DFT results

formula, symmetry, case, theory, remark, result
AlCo3Rh3Ta, "Amm2, orthorhombic", "[001], [010] shear strain component = +2.25%", AM05, -, density of states within about 0.2 eV of the Fermi energy 0.999 states/eV per atom
face-centered cubic aluminium, -, "[001], [110] shear strain component = +1.12%", PBEsol, -, density of states within about 0.2 eV of the Fermi energy 0.384 states/eV per atom; ⟨v_F⟩ 14.87 10⁵ m/s; elastic strain energy 0.405 meV atom⁻¹; τ 0.536 GPa
CrMnPt6, "P4/mmm, tetragonal", -, PBEsol+SOC, -, density of states within about 0.2 eV of the Fermi energy 1.133 states/eV per atom; largest atomic spin magnetic moment 3.734 Bohr magnetons; magnitude of the largest atomic orbital magnetic moment 0.176 Bohr magnetons
CoAu4Mg3, I4/mmm, -, r2SCAN, -, density of states within about 0.2 eV of the Fermi energy 0.750 states/eV per atom; spin polarisation near the Fermi level -64.63 %; largest atomic spin magnetic moment 1.969 Bohr magnetons
Ir5Nb2Ta2, "Immm, orthorhombic", -, HSE12, -, density of states within about 0.2 eV of the Fermi energy 0.256 states/eV per atom
MoIr2Co, Cmcm, "+1.5% biaxial strain in the (001) plane, other dimensions held", r2SCAN, -, density of states within about 0.2 eV of the Fermi energy 0.888 states/eV per atom; elastic strain energy 13.79 meV atom⁻¹; mean in-plane stress (negative in compression) 10.65 GPa
IrPd2, I4/mmm, on the lattice of CoPd2, r2SCAN, -, density of states within about 0.2 eV of the Fermi energy 1.508 states/eV per atom; ⟨v_F⟩ 3.698 10⁵ m/s; VRH shear modulus G 117.3 GPa; VRH Young's modulus 314.5 GPa; elastic tensor component C11 490.1 GPa; elastic tensor component C12 226.1 GPa
AuInPdZr, "F-43m, cubic", "(111) biaxial strain, ε = -2%", r2SCAN-L, -, density of states within about 0.2 eV of the Fermi energy 0.445 states/eV per atom; ⟨v_F⟩ 5.709 10⁵ m/s; elastic strain energy 12.03 meV atom⁻¹; mean in-plane stress (negative in compression) -4.817 GPa
As2B2In3Sb3, "Cm, monoclinic", -, PBEsol, -, density of states within about 0.2 eV of the Fermi energy 0.085 states/eV per atom
BiNiPt6, "P4/mmm, tetragonal", -, LDA, -, density of states within about 0.2 eV of the Fermi energy 1.440 states/eV per atom; spin polarisation near the Fermi level -44.81 %; largest atomic spin magnetic moment 0.713 Bohr magnetons
BaPd2Sb2Zr, "P-3m1, trigonal", "(0001) biaxial strain, ε = -3%", r2SCAN, -, density of states within about 0.2 eV of the Fermi energy 0.467 states/eV per atom; elastic strain energy 26.49 meV atom⁻¹; mean in-plane stress (negative in compression) -5.702 GPa
AgCoW2, "Pmm2, orthorhombic", 4 GPa, LDA, -, density of states within about 0.2 eV of the Fermi energy 0.822 states/eV per atom; ⟨v_F⟩ 3.270 10⁵ m/s
MoSi2V2, "P4/mbm, tetragonal", -, HSE06, -, density of states within about 0.2 eV of the Fermi energy 0.492 states/eV per atom; VRH shear modulus G 137.0 GPa; VRH Young's modulus 341.7 GPa; elastic tensor component C11 432.9 GPa; elastic tensor component C12 172.5 GPa; elastic tensor component C13 126.0 GPa
Ni2PtSi6, "I4/mmm, tetragonal", -, WC, -, density of states within about 0.2 eV of the Fermi energy 0.299 states/eV per atom
Co2Ni2Pt5Ru, "P2/m, monoclinic", -, HSE06, -, density of states within about 0.2 eV of the Fermi energy 0.335 states/eV per atom; spin polarisation near the Fermi level -5.57 %; largest atomic spin magnetic moment 2.466 Bohr magnetons
Li7Zn, "Fm-3m, cubic", -, HSE06, -, density of states within about 0.2 eV of the Fermi energy 0.379 states/eV per atom
InNb3Ru4, "R-3m, rhombohedral", -, LDA, -, density of states within about 0.2 eV of the Fermi energy 1.021 states/eV per atom
γ-Cu3Sn, "Fm-3m, cubic", -, SCAN, -, density of states within about 0.2 eV of the Fermi energy 0.198 states/eV per atom; ⟨v_F⟩ 13.11 10⁵ m/s
AuGeSb, "F-43m, cubic", -, MS2, -, density of states within about 0.2 eV of the Fermi energy 0.256 states/eV per atom; ⟨v_F⟩ 7.705 10⁵ m/s
KZrTe2, R3m, -, PBEsol, -, density of states within about 0.2 eV of the Fermi energy 0.522 states/eV per atom; ⟨v_F⟩ 4.234 10⁵ m/s; VRH shear modulus G 21.31 GPa; VRH Young's modulus 53.88 GPa; elastic tensor component C11 63.20 GPa; elastic tensor component C12 21.90 GPa
CoNi2PtW2, "P4mm, tetragonal", -, HSE06, -, density of states within about 0.2 eV of the Fermi energy 0.414 states/eV per atom; spin polarisation near the Fermi level 2.23 %; largest atomic spin magnetic moment 1.999 Bohr magnetons
Co4In3Ni3, "P3m1, trigonal", lattice parameters set to Co4Pd3Ni3 values, PBEsol, -, density of states within about 0.2 eV of the Fermi energy 0.970 states/eV per atom; spin polarisation near the Fermi level -55.75 %; largest atomic spin magnetic moment 1.720 Bohr magnetons
GaMoRh2, "I4/mmm, tetragonal", -, TPSS, -, density of states within about 0.2 eV of the Fermi energy 0.894 states/eV per atom; ⟨v_F⟩ 2.911 10⁵ m/s
OZr2, "P-3m1, trigonal", lattice parameters set to Ti2O values, HSE06, -, density of states within about 0.2 eV of the Fermi energy 0.217 states/eV per atom; ⟨v_F⟩ 6.664 10⁵ m/s
Ba2RhSe6Sr, "Fm-3m, cubic", -, r2SCAN, -, density of states within about 0.2 eV of the Fermi energy 1.036 states/eV per atom; spin polarisation near the Fermi level -44.24 %; largest atomic spin magnetic moment 0.414 Bohr magnetons
L12 Pt3Ti, "Pm-3m, cubic", -, HSE06, doubtful, density of states within about 0.2 eV of the Fermi energy 0.214 states/eV per atom; ⟨v_F⟩ 3.498 10⁵ m/s
PtS6TaW, "Cm, monoclinic", -, LDA, "doubtful: the average over energy may be far from the value at the Fermi level itself, and can even change the other way", density of states within about 0.2 eV of the Fermi energy 0.421 states/eV per atom
antiperovskite CGaNi3, -, -, r2SCAN, -, density of states within about 0.2 eV of the Fermi energy 0.420 states/eV per atom; VRH shear modulus G 70.05 GPa; VRH Young's modulus 189.7 GPa; elastic tensor component C11 378.9 GPa; elastic tensor component C12 134.9 GPa; elastic tensor component C44 47.48 GPa
CrTiCl5, Immm, -, PBEsol, -, density of states within about 0.2 eV of the Fermi energy 0.498 states/eV per atom; spin polarisation near the Fermi level 94.86 %; largest atomic spin magnetic moment 3.612 Bohr magnetons
Au4Cu4Ge, "I4/mmm, tetragonal", -, HSE06, -, density of states within about 0.2 eV of the Fermi energy 0.237 states/eV per atom
Sc5Sb4Se, Immm, on the lattice of Sc5Sb4S, PBEsol, -, density of states within about 0.2 eV of the Fermi energy 0.267 states/eV per atom
Au3Ca2In2Pd, "P3m1, trigonal", -, PBEsol+SOC, -, density of states within about 0.2 eV of the Fermi energy 0.477 states/eV per atom